[DFT (LDA)] NbMoO4, nanosheet, in-plane strain: +3.6%, biaxial (remark: doubtful): DOS near EF (about ±0.2 eV) = 0.297 states/eV per atom
[DFT-PBEsol] Sr2PbGeO6 (space group P4/mmm, no. 123), constrained to the Sr2PbSnO6 lattice (remark: doubtful): DOS near EF (about ±0.2 eV) = 0.157 states/eV per atom
[DFT-PBEsol] MgPdZn2 (space group Fm-3m): DOS near EF (about ±0.2 eV) = 0.279 states/eV per atom, mean carrier speed at the Fermi energy = 11.78 10⁵ m/s
[DFT-PBEsol] Mn2OTe (space group P3m1, no. 156): DOS near EF (about ±0.2 eV) = 0.609 states/eV per atom, mean carrier speed at the Fermi energy = 2.623 10⁵ m/s, spin polarisation of the electronic states near the Fermi level = -34.24 %, largest local magnetic moment (spin contribution) = 4.108 μB
[DFT-PBE] PtGeNi2Si4 (space group P2/m, no. 10): DOS near EF (about ±0.2 eV) = 0.358 states/eV per atom
[DFT-PBEsol] 3R-CaSi2 (space group R-3m, no. 166), starting from R-3m structure 1: DOS near EF (about ±0.2 eV) = 0.249 states/eV per atom, mean carrier speed at the Fermi energy = 4.072 10⁵ m/s, unscreened plasma energy averaged over polarisation directions = 2.423 eV, intraband plasma energy for polarisation parallel to the c axis = 2.911 eV, product of resistivity and electron mean free path, averaged over directions = 37.72 10⁻¹⁶ Ω m², ρλ figure of merit for basal-plane transport = 39.22 10⁻¹⁶ Ω m²
[WC] TaW3Mo2 (space group Cm, no. 8): DOS near EF (about ±0.2 eV) = 0.420 states/eV per atom
[DFT-PBEsol] MoAg (space group Cmmm, no. 65), uniaxial strain ∥ [001]: +1%: DOS near EF (about ±0.2 eV) = 0.681 states/eV per atom, mean carrier speed at the Fermi energy = 5.609 10⁵ m/s, energy relative to the unstrained structure = 0.553 meV/atom, uniaxial stress (tension positive) = 1.381 GPa
[DFT-PBE] La2Ag4ZnGa (space group R-3m, no. 166): DOS near EF (about ±0.2 eV) = 0.522 states/eV per atom
[RPBE] InAuSb2 (space group P3m1, no. 156), constrained to the InGaSb2 lattice: DOS near EF (about ±0.2 eV) = 0.806 states/eV per atom, mean carrier speed at the Fermi energy = 4.465 10⁵ m/s
[DFT-PBEsol] ZnZrH6 (space group R-3m, no. 166), under 20 GPa (remark: doubtful): DOS near EF (about ±0.2 eV) = 0.066 states/eV per atom
[rev-vdW-DF2] Ga2BiCl (space group P-6m2, no. 187), constrained to the Ga2SbCl lattice: DOS near EF (about ±0.2 eV) = 0.310 states/eV per atom